Simulation summary

According to r²SCAN, V4Zn5 (space group I4/mmm) has a ΔEf of -0.08 eV/atom.
At the r²SCAN shifted to the HSE06 gap level, Ag1 Ca1 F5 (space group P1̄, #2) shows a long-wavelength limit of the optical refractive index n∞ of 1.70, a clamped-ion dielectric permittivity ε(∞) of 2.90, a n(589 nm) of 1.76, a long-wavelength birefringence of 0.370, a birefringence value (Δn) at λ = 589 nm of 0.434 and an Abbe value of 14.
According to r²SCAN, Au2 Ir1 Sr6 (space group Pnnm, #58) has a total DOS at the Fermi energy calculated with SOC of 0.54 per eV per atom.
According to r²SCAN, Bi1 Dy1 Rh1 (space group P6̄2m, #189) has a 450 nm reflectance of 47 %, a 550 nm reflectance of 43 %, a 633 nm reflectance of 44 % and a 650 nm reflectance of 45 %.
At the r²SCAN level, hexagonal Laves phase ScRu₂ shows a bulk modulus B0 of 205 GPa.
According to r²SCAN, MgAu3 (space group Cmcm) has a Drude plasma energy ħΩ_p of 5.33 eV, an RMS Fermi velocity of 8.53 ×10⁵ m/s, an electrical resistivity times electron MFP of 15.9 ×10⁻¹⁶ Ω m², a lowest plasma frequency ωp of 4.83 eV, a maximum plasma energy ħω_p of 6.01 eV and a ρλ along the most favorable axis of 13.0 ×10⁻¹⁶ Ω m².
According to r²SCAN, Pd2 Sn4 Sr3 (space group C2/m, #12) has a total DOS at the Fermi energy calculated with SOC of 0.24 per eV per atom.
According to r²SCAN+rVV10, Cs3Ca2At2Br5 (space group I4/mmm) has a Vzz at the Ca nucleus of 0.19 ×10²¹ V/m², a η of the EFG at Ca of 0.00, a size of the Ca NMR quadrupolar coupling CQ of 0.187 MHz, a highest Ca NQR frequency of 0.040 MHz, a Vzz at the At nucleus of 14.7 ×10²¹ V/m² and a η of the EFG at At of 0.00.
At the r²SCAN level, Ti3VGa2 (space group P-3m1) shows a Bader partial charge averaged over Ti sites of 1.00 e, a Bader partial charge averaged over V sites of 0.13 e and a Bader partial charge averaged over Ga sites of -1.56 e.
At the r²SCAN level, La1 Mg1 N1 O1 (space group Pca2₁, #29) shows a rigidity modulus of 41.4 GPa, an E of 109 GPa, a Poisson's ratio ν of 0.32, a mass density of 5.10 g/cm^3, a bulk modulus of elasticity of 94.3 GPa and a universal anisotropic index of 0.83.
At the HSE level, RbMnGeBr5 (space group C2/c) shows a magnitude of the largest Mn magnetic moment within atomic spheres of 4.43 μ_B.
According to HSE, Cr3 In1 Te3 (space group P6₃/m, #176) has a calculated smallest valence-to-conduction band separation at the same k-point of 1.05 eV and a calculated band gap including spin-orbit coupling of 0.81 eV.
According to r²SCAN, Ga1 Ge1 H1 Sr1 (space group P3m1, #156) has a Vzz at the H nucleus of 0.36 ×10²¹ V/m², a η of the EFG at H of 0.00, a size of the H NMR quadrupolar coupling CQ of 0.025 MHz and a highest H NQR frequency of 0.019 MHz.
According to r²SCAN, In2 Mg8 Sn1 (space group C2/m, #12) has a real relative permittivity (n² − k²) at 633 nm of -31 and an ε″(633 nm) of 22.
At the r²SCAN level, ordered Sr₀.₅Ca₀.₅Al₂ (space group F4̄3m, #216) shows a mean Sr Bader volume of 19.2 Å3, a mean Ca Bader volume of 15.0 Å3 and a mean Al Bader volume of 25.0 Å3.
According to r²SCAN, Na1 Nb1 S1 Se1 (space group P6₃mc, #186) has a Nb–S nearest-neighbor distance of 2.53 Å, a Nb–Se nearest-neighbor distance of 2.62 Å and a Na–S nearest-neighbor distance of 2.80 Å.
According to r²SCAN, Sc8 Se1 (space group P6̄2m, #189) has a mean Sc Bader volume of 21.5 Å3 and a mean Se Bader volume of 29.4 Å3.
According to r²SCAN, AlTa4Se8 (space group F-43m) has an Al 3p projected DOS at the Fermi level (states/eV per Al atom) of 0.099, a Ta 5d projected DOS at the Fermi level (states/eV per Ta atom) of 1.45 and a Se 4p projected DOS at the Fermi level (states/eV per Se atom) of 0.11.
At the r²SCAN shifted to the HSE06 gap level, As1 Li1 Na2 (space group P6₃/mmc, #194) shows an index of refraction at 589 nm for light polarized perpendicular to the c-axis of 2.89 and a refractive index n in the crystallographic c direction at λ = 589 nm of 3.31.
At the r²SCAN+rVV10 level, Cr1 P2 Rb1 S2 Se5 (space group C2, #5) shows a calculated direct-gap volume deformation potential aV of 0.76 eV, a volume scaling exponent of the magnetic moment of 0.12 and a bulk modulus of elasticity of 20.3 GPa.
According to r²SCAN, Ge4 La1 Pd6 (space group P6̄m2, #187) has a germanium 4s occupation number per atom of 1.4, a normalized first moment of the occupied Ge 4s projected density of states about EF of -9.26 eV, a germanium 4p occupation number per atom of 2.7 and a normalized first moment of the occupied Ge 4p projected density of states about EF of -3.94 eV.
At the r²SCAN+U shifted to the HSE06 gap level, Fe2 Mg3 O5 (space group P1̄, #2) shows a refractive index at 589 nm at 36° to the c axis of 1.92, a 589 nm refractive index along an indicatrix axis inclined at 53° to b of 1.95 and a real part of the refractive index at 589 nm with the electric field 23° off the a axis of 1.98.
At the r²SCAN+rVV10 level, Y8Si3Te4Se (space group R-3m) shows a 450 nm reflectance of 31 %, a 550 nm reflectance of 33 %, a 633 nm reflectance of 37 % and a 650 nm reflectance of 38 %.
According to r²SCAN, Na₃NpO₄(OH)₂·2H₂O (space group P2₁/c, #14) has a neptunium 6d occupation number per atom of 1.8, an occupied Np 6d band centre relative to the VBM of -3.10 eV, a neptunium 5f occupation number per atom of 3.6, an occupied Np 5f band centre relative to the VBM of -1.71 eV, an oxygen 2p occupation number per atom of 4.8 and an occupied O 2p band centre relative to the VBM of -2.42 eV.
At the r²SCAN level, CsPu3F10 (space group Cm) shows a V/N of 16.2 A^3/atom.
According to r²SCAN, Cd1 Ga1 O5 Sb1 (space group C2/c, #15) has an electron effective mass m* along a direction tilted 9° from the reciprocal axis a* of 0.25 m0, a me* along b of 0.26 m0 and an electron effective mass me* at 9° from c of 0.29 m0.
At the r²SCAN level, Cs1 H2 Na1 S2 (space group I4/m, #87) shows a me* (DOS) of 0.40 m0, a CB effective density of states at 300 K of 6.3e+18 cm⁻³, an energy separation between the two lowest conduction bands of 1.08 eV, a hole effective mass mp* of 2.8 m0, a mdh* of 3.2 m0 and a valence-band effective DOS at 300 K of 1.5e+20 cm⁻³.
At the r²SCAN+rVV10 shifted to the HSE06 gap level, C₁₅H₁₇N₃O₅ (space group P2₁, #4) shows a refractive index at 589 nm at 43° to the c axis of 1.57, a n (E ∥ b, λ = 589 nm) of 1.67 and a real part of the refractive index at 589 nm with the electric field 25° off the a axis of 1.84.
At the r²SCAN+U+rVV10 level, MnH₁₀C₈O₁₂ (space group P1̄, #2) shows an elastic constant C45 of -4.0 GPa, an elastic constant C46 of 0.0 GPa and an elastic constant C56 of 4.1 GPa.
At the r²SCAN+rVV10 level, Ga4 I5 Li1 (space group I4, #79) shows a gallium 4s occupation number per atom of 1.9, an occupied Ga 4s band centre relative to the VBM of -3.88 eV, a gallium 4p occupation number per atom of 1.1, an iodine 5p occupation number per atom of 5.2 and an occupied I 5p band centre relative to the VBM of -2.65 eV.
At the r²SCAN+rVV10 shifted to the HSE06 gap level, Cl4 K1 Na2 Tl1 (space group P2/m, #10) shows a n (E ∥ b, λ = 589 nm) of 1.77, a refractive index na at 589 nm of 1.77 and a refractive index along c* at a wavelength of 589 nm of 1.80.
According to r²SCAN, Al4 Ni15 Sb1 (space group P4/mmm, #123) has an antimony 5p occupation number per atom of 3.5 and a normalized first moment of the occupied Sb 5p projected density of states about EF of -5.53 eV.